We ran transition-state theory on ωB97M-V//r2SCAN+rVV10 on the reaction AlH3(NMe3) → AlH3* + NMe3 (AlH3(NMe3) = trihydrido(trimethylamine)aluminium) at a full inhibitor layer of (dimethylamino)trimethylsilane (bound by SiMe3(NMe2) + H* → SiC3H9* + C2H7N; 2.8 per nm²) on amorphous SiO2 with 4.1 OH/nm² (in-plane cell area 1.45 nm², pressure of the gas 10 Pa) (remark: not checked against measurements; from a constrained structure, not a true saddle; one patch of a glass that a learned potential made; the products lie above the transition state; the slab has a lower form; with estimated vibrations) and found that its Arrhenius activation energy at 250 °C, relative to the adsorbed state is 0.48 eV, its common logarithm of the forward reaction rate coefficient (per second, from the adsorbed state) at 250 °C is 8.1 and its log10 of the reactive sticking probability at 250 °C is -5.7. We ran transition-state theory on HSE06-D3(BJ)//r2SCAN+rVV10 on the reaction O-H* + HfCl4 → O-HfCl3* + HCl at a full inhibitor layer of hexafluoroacetylacetone (enol) (bound by Hhfac + OH* → C5HO2F6* + H2O; 2.5 per nm²), less one molecule per cell, on amorphous HfO2 with 6.7 OH per nm² (1.19 nm² cell, gas at 10 Pa) (remark: not checked against measurements; one patch of a glass that a learned potential made; the reference layer relaxed to a lower form; with estimated vibrations) and found that its Arrhenius activation energy at 250 °C, relative to the adsorbed state is 0.88 eV, its common logarithm of the forward reaction rate coefficient (per second, from the adsorbed state) at 250 °C is 4.6, its log10 of the backward rate constant (s⁻¹) at 250 °C is 10.3, its Arrhenius desorption energy E_des of the gaseous product, T = 250 °C is 0.44 eV, its log10 of the desorption rate constant of the gaseous product in s⁻¹ at 250 °C is 10.0 and its log10 of the reactive sticking probability at 250 °C is 0.0. When the reaction [C2H4S2]H* + HfCl4 → [C2H4S2]HfCl3* + HCl at a full inhibitor layer of 1,2-ethanedithiol (bound by ethanedithiol → C2H5S2* + ½ H2; 6.1 per nm²), less one molecule per cell, on bare Cu(111) (1.48 nm² cell, gas at 10 Pa) is calculated with transition-state theory on r2SCAN+rVV10 (remark: not checked against measurements; from a constrained structure, not a true saddle; the products lie above the transition state; the reference layer relaxed to a lower form; with estimated vibrations), the Arrhenius activation energy at 250 °C, relative to the adsorbed state is 0.93 eV, the log10(ν / s⁻¹) of the reaction out of the adsorbed state at 250 °C is 13.1, the common logarithm of the forward reaction rate coefficient (per second, from the adsorbed state) at 250 °C is 4.2 and the log10 of the reactive sticking probability at 250 °C is -4.1. When the reaction [C4H7O]* + Mo(CO)6 → [C4H7O]Mo(CO)5* + CO at a full inhibitor layer of butanal (bound by butanal → C4H7O* + ½ H2; 5.6 per nm²) on clean TiN(100) (in-plane cell area 1.78 nm², pressure of the gas 10 Pa) is calculated with transition-state theory on r2SCAN+rVV10 (remark: not checked against measurements; an unconfirmed saddle; with estimated vibrations), the Arrhenius activation energy at 250 °C, relative to the adsorbed state is 2.52 eV, the log10(ν / s⁻¹) of the reaction out of the adsorbed state at 250 °C is 10.6, the common logarithm of the forward reaction rate coefficient (per second, from the adsorbed state) at 250 °C is -13.7, the log10 of the backward rate constant (s⁻¹) at 250 °C is 9.2 and the log10 of the reactive sticking probability at 250 °C is -25.8.